Calculated properties

An O atom (in HO4Ru; bonded to Ru) of reacted RuO4 (turned into HO4Ru (with H from the slab, on Ge)) on Ge(100)-(2×1), with one OH and one H on each dimer, and every OH on the same side of the row (coverage 0.78 per nm²) was studied in r²SCAN+rVV10 (remark: other products may be lower), where its bond length O-Ru equals 1.64 Å and its height above the adsorbate-free surface's top heavy atom equals 2.5 Å.